First-principles data

Within PET-OMat-S (machine-learned potential), a (001) slab of CrAu8Ag2 in P-1 (22.7 Å thick layer) (remark: not the ground state) is found to have a surface formation energy of 0.94 J/m^2.
A (001) slab of Bi2SSe2 in Pnma (17.3 Å thick layer) was studied in DFT-PBEsol, where its computed minimum vertical band gap equals 1.060 eV.